According to r²SCAN+rVV10, the reaction Ge-O + HCl → Ge-Cl + H-O of one molecule with one Ge-O bond in a-GeO₂ (in the product state after cleavage of one typical Ge–O bond (length 1.74 Å, Ge–O–Ge angle 127°, Ge center bound to 4 O, departing O to 2 Ge)) (remark: a learned potential made the glass; the attacked bond doesn't fully break) has an interatomic distance from the attacked Ge center to the leaving-group O of 1.99 Å, a separation between the Ge under attack and the incoming molecule's Cl of 2.27 Å, a distance between the Cl of the molecule and the transferred H of 3.64 Å and a separation between the departing oxygen and the hydrogen being transferred of 0.98 Å.